{"formula": "CH3CH2OH* on PhEt-covered Mo(110) (1.7 PhEt nm⁻²)", "case": "1.75 nm² cell, PhEt: ethylbenzene", "xc": "rev-vdW-DF2", "remark": "the search may have missed a lower arrangement of the layer", "minimum adsorbate–surface O–Mo distance [angstrom]": 2.35, "longest C-H bond length in the adsorbate [angstrom]": 1.11, "length of the C–C bond in the adsorbed state [angstrom]": 1.51, "C–O bond distance in the adsorbate [angstrom]": 1.45, "O–H bond distance in the adsorbate [angstrom]": 0.99}